Computed values

Calculations on a neutral Y vacancy (V<sub>Y</sub>) (site 2 of 3) in Y<sub>5</sub>ZrSb<sub>6</sub> (C2/m, monoclinic) (36-atom cell) with r2SCAN meta-GGA yield a mean outward shift of the defect site's first shell of neighbours of -0.021 Å and a largest shift of a host atom of 0.056 Å.
Calculations on a neutral Pd vacancy (V<sub>Pd</sub>) (next to 12 Pd) in RhPd<sub>4</sub> (R-3m, rhombohedral) (35-atom cell) with r2SCAN meta-GGA yield a mean outward shift of the defect site's first shell of neighbours of -0.042 Å and a largest shift of a host atom of 0.050 Å.
Calculations on a neutral O vacancy (2-fold site) in ScAgCr2O8 (I-4m2) (36-atom cell) with r2SCAN meta-GGA yield a mean outward shift of the defect site's first shell of neighbours of 0.883 Å and a largest shift of a host atom of 0.890 Å.
Calculations on a neutral Sn vacancy (V<sub>Sn</sub>) (5-fold site) in Y<sub>2</sub>Pd<sub>4</sub>GaSn<sub>3</sub> (P-4m2, tetragonal) (30-atom cell) with r2SCAN meta-GGA yield a mean outward shift of the defect site's first shell of neighbours of -0.596 Å and a largest shift of a host atom of 1.416 Å.
Calculations on a neutral Al-on-Ag antisite (Al<sub>Ag</sub>) (next to 6 Ag, 1 Al and 7 Mg) in Mg<sub>3</sub>Ag<sub>4</sub>Al (R-3m, rhombohedral) (32-atom cell) with r2SCAN meta-GGA (remark: doubtful: the result may have an error that comes from the set-up or the analysis) yield a mean outward shift of the defect site's first shell of neighbours of 0.008 Å.
Calculations on a neutral Se vacancy (V<sub>Se</sub>) (site 2 of 2) in Y<sub>6</sub>GeP<sub>2</sub>Se<sub>3</sub> (P-1, triclinic) (36-atom cell) with r2SCAN meta-GGA yield a mean outward shift of the defect site's first shell of neighbours of 0.006 Å and a largest shift of a host atom of 0.035 Å.
Calculations on a neutral In vacancy (V<sub>In</sub>) (next to 4 P) in In<sub>3</sub>Al<sub>2</sub>NP<sub>4</sub> (Cm, monoclinic) (30-atom cell) with r2SCAN meta-GGA yield a mean outward shift of the defect site's first shell of neighbours of -0.423 Å and a largest shift of a host atom of 1.170 Å.
With r2SCAN meta-GGA, we obtain for a neutral Ta-on-Ti antisite (Ta<sub>Ti</sub>) in Ti<sub>2</sub>TaSn (P4/mmm, tetragonal) (32-atom cell) a mean outward shift of the defect site's first shell of neighbours of 0.002 Å and a largest shift of a host atom of 0.031 Å.
Calculations on a neutral P vacancy (site 5 of 5) in Ga5AlNP5 (Pm) (24-atom cell) with r2SCAN meta-GGA yield a mean outward shift of the defect site's first shell of neighbours of -0.123 Å and a largest shift of a host atom of 0.519 Å.
Calculations on a neutral Mg-on-Zn antisite in Mg6ZnAl (P3m1) (72-atom cell) with r2SCAN meta-GGA yield a mean outward shift of the defect site's first shell of neighbours of 0.060 Å and a largest shift of a host atom of 0.065 Å.
With r2SCAN meta-GGA, we obtain for a neutral Al vacancy (V<sub>Al</sub>) in Ti<sub>5</sub>AlSb<sub>2</sub> (C2/c, monoclinic) (32-atom cell) a mean outward shift of the defect site's first shell of neighbours of -0.024 Å and a largest shift of a host atom of 0.044 Å.
With r2SCAN meta-GGA, we obtain for a neutral Ga vacancy (V<sub>Ga</sub>) (next to 3 N) in Ga<sub>3</sub>N<sub>2</sub>P (P3m1, trigonal) (24-atom cell) a mean outward shift of the defect site's first shell of neighbours of 0.186 Å and a largest shift of a host atom of 0.279 Å.
With rVV10, we obtain for a neutral Se vacancy (Vac<sub>Se</sub>) (site 1 of 3) in W<sub>3</sub>VS<sub>5</sub>Se<sub>3</sub> (P3m1, trigonal) (36-atom cell) a mean outward shift of the defect site's first shell of neighbours of 0.279 Å and a largest shift of a host atom of 1.809 Å.
With r2SCAN meta-GGA, we obtain for a neutral N vacancy (site 3 of 3) in B6N3P2As (P3m1) (48-atom cell) (remark: doubtful: the result may have an error that comes from the set-up or the analysis) a mean outward shift of the defect site's first shell of neighbours of 0.073 Å.
With r2SCAN meta-GGA, we obtain for a neutral Mg-on-In antisite (Mg<sub>In</sub>) in Mg<sub>2</sub>Ni<sub>3</sub>In (P6<sub>3</sub>/mmc, hexagonal) (36-atom cell) a mean outward shift of the defect site's first shell of neighbours of -0.023 Å and a largest shift of a host atom of 0.030 Å.
With r2SCAN meta-GGA, we obtain for a neutral Nb-on-Zr antisite (Nb<sub>Zr</sub>) in ZrTiNbN<sub>3</sub> (C2/c, monoclinic) (36-atom cell) a mean outward shift of the defect site's first shell of neighbours of -0.004 Å and a largest shift of a host atom of 0.067 Å.